1. PbMnCl2I2, 2D sheet, isotropic in-plane strain of +2.4%: GGA-PBEsol conduction band minimum below the vacuum level 4.1 eV
2. Ge2SSe, 2D sheet, +4% uniaxial strain along the shortest lattice vector, other dimensions fixed: LAK (remark: doubtful) conduction band minimum below the vacuum level 3.2 eV
3. HfSSe, sheet: GGA-PBEsol conduction band minimum below the vacuum level 5.1 eV
4. hafnium(IV) selenide (HfSe2), 2D sheet: GGA-PBEsol conduction band minimum below the vacuum level 5.0 eV
5. gallium monoselenide (GaSe), 2D sheet, in the unit cell of GaTe: HSE conduction band minimum below the vacuum level 4.3 eV
6. SnHgSeTe, 2D sheet, isotropic in-plane strain of +0.75%: LDA (remark: doubtful) conduction band minimum below the vacuum level 4.6 eV
7. Zr3Se4S2, 2D sheet: GGA-PBEsol conduction band minimum below the vacuum level 5.3 eV
8. ZrSnS2Se2, 2D sheet, -2% uniaxial strain along the shortest lattice vector: LAK (remark: doubtful) conduction band minimum below the vacuum level 6.2 eV
9. WSeTe, 2D sheet: LDA (remark: doubtful) conduction band minimum below the vacuum level 3.3 eV
10. tungsten(IV) selenide (WSe2), 2D sheet: revPBE conduction band minimum below the vacuum level 3.5 eV
11. ZnBi2S4, 2D sheet: WC conduction band minimum below the vacuum level 4.9 eV
12. WMoSe4, 2D sheet: SCAN conduction band minimum below the vacuum level 3.9 eV
13. W3MoSe8, 2D sheet, in the unit cell of W3MoS8: HSE06@PBE conduction band minimum below the vacuum level 3.3 eV
14. WMoO6, 2D sheet, isotropic in-plane strain of +1.5%: HSE03 (remark: doubtful) conduction band minimum below the vacuum level 6.8 eV
15. diantimony trisulfide (Sb2S3), 2D sheet: MS2 conduction band minimum below the vacuum level 5.0 eV
16. indium(II) sulfide (InS), 2D sheet: LDA conduction band minimum below the vacuum level 4.7 eV
17. SnGeTe2, sheet: GGA-PBEsol (remark: doubtful) conduction band minimum below the vacuum level 3.3 eV
18. Mo3Se2S4, sheet: GGA-PBE conduction band minimum below the vacuum level 4.1 eV
19. ScTeCl, sheet, on the lattice of GaTeCl: PW91 conduction band minimum below the vacuum level 5.2 eV
20. GST-124 (GeSb2Te4), 2D sheet, +4% uniaxial strain along the shortest lattice vector: rSCAN (remark: doubtful) conduction band minimum below the vacuum level 4.6 eV
21. GaTeCl, sheet: PBE0@PBE conduction band minimum below the vacuum level 3.7 eV
22. gallium monotelluride (GaTe), 2D sheet, isotropic in-plane strain of -0.5%: LDA conduction band minimum below the vacuum level 3.5 eV
23. InGaSe2, sheet: optB86b-vdW (remark: doubtful) conduction band minimum below the vacuum level 4.4 eV
24. BiSbTe3, 2D sheet: optB86b-vdW conduction band minimum below the vacuum level 4.5 eV
25. GeBiSbSe4, sheet: HSE conduction band minimum below the vacuum level 4.7 eV
26. platinum(IV) selenide (PtSe2), 2D sheet: GGA-PBE conduction band minimum below the vacuum level 4.4 eV
27. InGaS2, 2D sheet, uniaxial strain εyy = -1.5%, y in-plane and ⊥ shortest lattice vector: GGA-PBEsol (remark: doubtful) conduction band minimum below the vacuum level 4.2 eV
28. Ga4Se3S, sheet: r²SCAN (remark: doubtful) conduction band minimum below the vacuum level 3.6 eV
29. TaNbSe2S2I4, sheet, +3% uniaxial strain in its plane, at right angles to a shortest lattice vector: HSE06@PBE conduction band minimum below the vacuum level 3.2 eV
30. MoSSe, 2D sheet: rSCAN (remark: doubtful) conduction band minimum below the vacuum level 3.7 eV
31. Sb2Se2Te, sheet, +1.5% biaxial strain in its plane: SCAN (remark: doubtful) conduction band minimum below the vacuum level 4.6 eV
32. Sn2SiS6, 2D sheet: GGA-PBEsol conduction band minimum below the vacuum level 5.3 eV